{"formula": "ZnCu2GeTe2Se2", "sg": "P1", "xc": "SevenNet-l3i5 (machine-learned potential)", "bulk modulus B [GPa]": 55}
{"formula": "IrSrGe2", "sg": "R-3m", "xc": "hybrid DFT (HSE06)", "bulk modulus B [GPa]": 86}
{"formula": "LiYAuTl", "sg": "F-43m", "xc": "DFT (PBEsol)", "bulk modulus B [GPa]": 80}
{"formula": "Co4AgNb", "sg": "F-43m", "xc": "PET-OMat-S (machine-learned potential)", "bulk modulus B [GPa]": 170}
{"formula": "LaC8", "sg": "P6/mmm", "xc": "DFT (PBEsol)", "bulk modulus B [GPa]": 185}
{"formula": "InAlPSb", "sg": "P3m1", "xc": "DFT (PBEsol)", "bulk modulus B [GPa]": 59}
{"formula": "Al2CoFe", "sg": "Fm-3m", "case": "pressure: 5 GPa", "xc": "PET-OMAD-S (machine-learned potential)", "bulk modulus B [GPa]": 206}
{"formula": "NbHfZr2Se8", "sg": "C2/m", "xc": "rVV10", "bulk modulus B [GPa]": 37}
{"formula": "CuNi2Hf3", "sg": "P4/mmm", "xc": "DFT (PBEsol)", "bulk modulus B [GPa]": 157}
{"formula": "ScSiSe3", "sg": "R-3", "xc": "HSE06+D3(BJ)", "bulk modulus B [GPa]": 39}
{"formula": "copper germanium sulfide", "sg": "Imm2", "xc": "DFT (r2SCAN)", "bulk modulus B [GPa]": 82}
{"formula": "VLiS3", "sg": "Cm", "xc": "PET-MAD-S 1.6 (machine-learned potential)", "bulk modulus B [GPa]": 16}
{"formula": "Lu2C3N6", "sg": "C2/m", "xc": "DFT (r2SCAN)", "bulk modulus B [GPa]": 120}
{"formula": "GaNaFr2F6", "sg": "Fm-3m", "xc": "DFT (PBEsol)", "bulk modulus B [GPa]": 40}
{"formula": "HfNb3C4", "sg": "Cmmm", "xc": "PET-OMat-S (machine-learned potential)", "bulk modulus B [GPa]": 272}
{"formula": "NiZrB4", "sg": "Cmmm", "xc": "DFT (PBEsol)", "bulk modulus B [GPa]": 254}
{"formula": "SnSrS2", "sg": "R-3m", "xc": "PET-OMat-S (machine-learned potential)", "bulk modulus B [GPa]": 50}
{"formula": "InTlCuAgTe4", "sg": "I-4", "xc": "PET-OMat-S (machine-learned potential)", "bulk modulus B [GPa]": 37}
{"formula": "Zn6SSe2Te3", "sg": "P3m1", "xc": "PET-OMAD-S (machine-learned potential)", "bulk modulus B [GPa]": 56}
{"formula": "Pd4NbHf", "sg": "Pmmm", "xc": "DFT (PBEsol)", "bulk modulus B [GPa]": 198}
{"formula": "Cu2GaScO4", "sg": "P-3m1", "case": "periodic 1/1 multilayer", "xc": "DFT (PBEsol)", "bulk modulus B [GPa]": 154}
{"formula": "Zn3NiSc2", "sg": "R-3m", "xc": "PET-OMat-S (machine-learned potential)", "bulk modulus B [GPa]": 92}
{"formula": "KBC", "sg": "P-6m2", "xc": "PET-OMat-S (machine-learned potential)", "bulk modulus B [GPa]": 115}
{"formula": "Bi3Mg4Rb", "sg": "P4/mmm", "xc": "DFT (PBEsol)", "bulk modulus B [GPa]": 22}